Calculated properties

With scalar-relativistic CCSD(T), we obtain for the isolated neutral N–In diatomic system (lowest electronic state found, relative to the separate atoms) (remark: not checked against measurements) a pair potential V(r) at r = 0.45 Å of 966.7 eV, a pair potential V(r) at r = 0.5 Å of 715.9 eV, a pair potential V(r) at r = 0.6 Å of 396.9 eV, a pair potential V(r) at r = 0.7 Å of 228.4 eV, a pair potential V(r) at r = 0.8 Å of 136.9 eV and a pair potential V(r) at r = 0.9 Å of 84.42 eV.
With ωB97M-V//ωB97X-D3(BJ), we obtain for gaseous CClBr2 (name: dibromochloromethyl radical) an ionization energy (adiabatic) of 7.84 eV.
Calculations on cyclo[CCHCHCHCH] adsorbed on N-terminated ε-TaN(10-11) with r2SCAN+rVV10//rev-vdW-DF2 (remark: the same calculation in rev-vdW-DF2 missed its lab check) yield a reaction energy of formation from gaseous CH4 and gaseous H2 of 4.33 eV.
With HSE06 + Boltzmann transport with a constant mean free path, we obtain for MgZn2-type YRe2 (r2SCAN structure) (remark: the same calculation in r2SCAN missed its lab check; the mean Hall coefficient's sign depends on the scattering that is assumed) an ordinary Hall effect (OHE) coefficient in a weak a-axis magnetic field at 295 K (negative for electrons) of -2.38 ×10⁻¹⁰ m³/C, an ordinary Hall resistivity per unit field ρH/B at 295 K for weak B along c (negative for electron-like conduction) of 1.47 ×10⁻¹⁰ m³/C and a direction-averaged ordinary low-field Hall coefficient RH at 295 K (negative for electrons) of -1.10 ×10⁻¹⁰ m³/C.
Calculations on a free-standing Hf0.5Zr0.5O2 slab (parent phase: monoclinic P21/c, orientation: (001), cation layers: 8) (Hf and Zr in alternate planes, with 2 H2O taken up on each face per 27 Å² cell) with one-shot HSE06 on r2SCAN+rVV10 orbitals and geometries (remark: not checked against measurements; sensitive to the arrangement of H) yield an IE shift vs. bare film (from bulk Ev, avg. of both faces) of -1.34 eV.
Calculations on a single fluorine solute atom on a substitutional site 4.4 Å below the (110) surface of tungsten (F relaxes off the site) with rev-vdW-DF2 yield a z(F) − z(top atoms of clean surface) of -3.83 Å, a distance of F from the ideal lattice position of 0.94 Å, a r(F–nearest W) of 2.26 Å, a net Bader charge of F of -0.78 e and a largest host-lattice atomic displacement u_max of 0.08 Å.
With HISS, we obtain for H interstitial in an amorphous Ga-Zn mixed oxide (Ga:Zn = 1:2 by moles of metal) (156-atom sample no. 6) (remark: a learned potential made the glass; the activation energy is too high, to judge by measurements; a lower path may be missing) a percolation threshold energy for long-range hopping above the most stable site, charge state +1 of 1.41 eV.
Calculations on cyclo[C(CHCH3)CHCHCHCH] adsorbed on Si-terminated IrSi(011) (axes b < a < c) with rev-vdW-DF2 yield a change in zero-point energy upon adsorption of 0.05 eV, a net charge of the adsorbed species by Bader analysis of -1.08 e, a work-function difference between the surface with and without the adsorbate, one adsorbate per 1.57 nm² of -0.33 eV and a highest harmonic wavenumber of the adsorbate of 3118 1/cm.